Computed values

hybrid DFT (HSE06) gives Pt-site Pd in Pt<sub>4</sub>BaGe<sub>12</sub> (#204) (1/8 substitution) a density of states within about 0.4 eV of the Fermi level of 0.409 states/eV per atom. HISS+SOC predicts that a (110) slab of SnCuRhTi (#216) (4.4 Å thick) has a calculated band gap of 0.00 eV. MS1 predicts that AlMo<sub>6</sub>Ti (#12) has a density of states within about 0.4 eV of the Fermi level of 0.701 states/eV per atom. DFT (r2SCAN) predicts that LuScO3 (Pnma) has a formation energy of -3.83 eV/atom. SOGGA11 gives In substituting for Hg in KHgC2N2I (Cmcm) (1 in 6) (remark: doubtful: it includes the strain energy of another functional's geometry) a substitution energy of 1.20 eV. hybrid DFT (HSE06) predicts that a neutral Te-on-Ge antisite (site 5 of 6) in SnGe<sub>6</sub>STe<sub>6</sub> (#8) (42-site supercell, all Δμ = 0 relative to the elemental phases) (remark: doubtful: it includes the strain energy of another functional's geometry) has a formation energy of 1.34 eV. DFT (r2SCAN) gives a (100) slab of Zn<sub>2</sub>Au<sub>2</sub>Sr (#129) (4.5 Å thick) a calculated band gap of 0.00 eV. DFT (r2SCAN) gives Ag-site In (11-fold site) in Cu<sub>2</sub>Ag<sub>3</sub>La<sub>2</sub> (#12) (1/12 substitution) a substitution energy of -0.40 eV. r2SCAN+SOC predicts that a (110) slab of W<sub>3</sub>Nb<sub>5</sub> (#123) (11.4 Å thick) has a density of states within about 0.2 eV of the Fermi level of 0.896 states/eV per atom. DFT (PBEsol) gives Ag<sub>4</sub>Ta (#87) a volume of 16.7 Å³/atom. hybrid DFT (HSE06) gives Sr3V2O8 (R-3m) a formation energy of -2.99 eV/atom. DFT (PBEsol) predicts that a (100) slab of Zn<sub>3</sub>Pt (#139) (7.5 Å thick) (remark: doubtful) has a work function of 4.57 eV.